Calculated properties

With HSE06+D3, we obtain for γ-PdCl2 [P21/c] an E_f of -0.67 eV per atom. In the lab, PdCl2 (phase not stated) shows a formation enthalpy of -45.4 kcal/mol (298 K).
With HSE06, we obtain for Si₃P₂ [C2/m] a calculated minimum vertical gap between the valence and conduction bands of 1.69 eV.